First-principles data

Q: What does r2SCAN-D4//PBE0-D3(BJ) give for the gas-phase reaction GaH3(NH3) → GaH3 + NH3 (remark: this method missed its lab check)?
A: The reaction enthalpy for bond cleavage at 298 K is 89.9 kJ mol⁻¹.

Q: What does PBE0-D3(BJ) give for the gas-phase reaction InF3(PMe3) → InF3 + PMe3 (remark: this method missed its lab check)?
A: The reaction enthalpy for bond cleavage at 298 K is 160.4 kJ mol⁻¹ and the entropy of reaction at 298 K and 1 bar is 133 J/(mol K).

Q: What does ωB97M(2)//PBE0-D3(BJ) give for the gas-phase reaction GeH2Et2 → GeH2Et + Et?
A: The reaction enthalpy for bond cleavage at 298 K is 321.1 kJ mol⁻¹.

Task: estimate the CCSD(T)//PBE0-D3(BJ) result for the gas-phase reaction SiMe3(OiPr) → SiMe3 + OiPr (remark: not checked against measurements).
Answer: reaction enthalpy for bond cleavage at 298 K 503.0 kJ mol⁻¹